Calculated properties

Within LAK ΔSCF on r2SCAN geometries, an O atom (neighbours Ga at 1.89 Å (which has 4 O), Ga at 1.94 Å (4 O), Zn at 2.03 Å (4 O), Zn at 2.10 Å (5 O)) in amorphous InGaZnO4 with a low mass density of 5.24 g cm⁻³ (defect-free, quenched sample 2) (remark: not checked against measurements; a learned potential made the glass) is found to have an O 1s BE shift vs. mean O BE of the defect-free film of 0.80 eV.
Within HSE06 on r2SCAN geometries, shear displacement by [0001] across the (10-10) plane in zinc sulfide (ZnS) (P6_3mc) (between atomic planes 2.20 Å apart) (remark: not checked against measurements; a relaxation didn't converge; the crystal came apart on this path, so it's no barrier to slip) is found to have an unstable stacking-fault energy, relaxed only along the normal of 1315 mJ/m².
thermal atomic layer deposition of Mo on Mo(110) from Mo(CH2CHCHCH2)3 and NH3, with Mo(CH2CHCHCH2)3 dosed first (doses: 10 Pa for 2 s then 100 Pa for 10 s, with 5 s purges) was studied in a mean-field microkinetic model on r2SCAN+rVV10//rev-vdW-DF2 (worse than guessing on published processes) (remark: this model missed its lab check; the precursor already loosens a ligand as it lands; the model has no sink for the precursor's carbon, so any that stays limits growth; no growth of Mo, with solid MoC favoured; that may be false, as this functional puts deposition too far uphill), where its net GPC (Mo, 200 °C) equals 0.00 atoms/nm².
Within dielectric-dependent range-separated hybrid r2SCAN, the W adatom on freestanding monolayer 2H-WS2 under 2% biaxial tensile strain (remark: the same atoms are lower as another defect; such values missed their lab check) is found to have a (+1/0) donor level above the valence band of 0.72 eV, a (+1/0) donor level below the conduction band of 1.70 eV, a vacuum-aligned ε(+1/0) of -5.60 eV, a (0/-1) acceptor level above the valence band of 2.08 eV, a (0/-1) acceptor level below the conduction band of 0.34 eV and a vacuum-aligned ε(0/-1) of -4.24 eV.
A Cl atom (bonded to Zr, and to Ir of the surface; one of 2 alike) of intact adsorbed ZrCl4 on Ir(111)-(2×2) with 0.25 ML of O in fcc sites (coverage 0.98 per nm²) was studied in RPBE ΔSCF on r2SCAN+rVV10 geometries (remark: its lab check passed, but had no case like this), where its Cl 2p3/2 BE (vs. EF, one-point calibration to experiment) equals 198.29 eV.
Within PBEsol + Boltzmann transport with a constant mean free path, PbNb3S6 (P6_3/mcm) (r2SCAN structure) (remark: the same calculation in r2SCAN missed its lab check; so anisotropic that a polycrystal's value can lie far from the mean) is found to have an ordinary RH (B ∥ a, B → 0, 295 K) of 8.79 ×10⁻¹⁰ m³/C, a weak-field ordinary Hall constant at 295 K for a c-axis field (positive if hole-like) of 16.0 ×10⁻¹⁰ m³/C and an ordinary Hall coefficient R0 in the weak-field limit at 295 K, averaged over directions (negative for electron-like carriers) of 11.2 ×10⁻¹⁰ m³/C.
Within HSE06 ΔSCF on r2SCAN+rVV10 geometries, an I atom (bonded to Hf; one of 4 alike) of intact adsorbed HfI4 on dehydrated a-SiO2 (strained, exposed Si sites, 1.4 free OH nm⁻²) (coverage 0.69 per nm²) (remark: its lab check passed, but had no case like this; one small patch, and a learned potential made the glass; the surface is metastable, as it has a lower form; at best metastable, as a reacted form is lower) is found to have an I 3d5/2 core ionization energy (relative to the vacuum level of the surface with no adsorbate, calibrated using one experimental peak) of 625.18 eV.
Within DFT (LDA), HfO2 in the monoclinic P21/c phase with Zr on 75% of cation sites, the dopants occupying adjacent cation planes in turn, planes perpendicular to the polar-phase b axis (stress-free, Zr24Hf8O64 cell) is found to have a shortest pseudocubic lattice parameter of 5.076 angstrom, an intermediate edge length of the pseudocubic cell of 5.171 angstrom and a longest pseudocubic lattice parameter of 5.233 angstrom.
The reaction Si-O + H2O → Si-OH + H-O of one molecule with one Si-O bond in amorphous SiO_x (x = 1.5) in a supercell of composition Si44O66 (at one 1.63 Å bond picked for a low product, with the attacked Si bonded to 4 O, and the leaving O to 2 Si at an angle of 153° to the bond) was studied in r2SCAN+rVV10 (remark: this method missed its lab check on reaction energies; the glass is a bond-switching model), where its overall reaction energy from the free gas molecule and guest-free glass to the product (negative if downhill) equals -0.45 eV.
Within RPBE//PBE0-D3(BJ), the gas-phase reaction NH2CH2CH2NH2 → 2 CH2NH2 (remark: not checked against measurements) is found to have a ΔrH(298 K) of 259.4 kJ/mol.
gaseous CHI (name: iodomethylene) was studied in ωB97M-V//ωB97X-D3(BJ) (remark: a ground state's spin is unsure), where its ground state multiplicity M equals 1.
Ti_3 cluster supported on a MoS2 monolayer (lowest form found, unreacted with the surface) was studied in r2SCAN+rVV10 (remark: this method missed its lab check; rests on an intact structure that is metastable against reacting with the surface), where its energy per atom to break the cluster up completely into isolated adatoms on the surface equals 1.11 eV, its energy to remove one atom from the cluster as an isolated adatom equals 2.40 eV, its E_f/atom, referenced to the bulk metal equals 1.35 eV and its cluster binding energy per atom with respect to atoms in vacuum (> 0 if bound) equals 3.53 eV.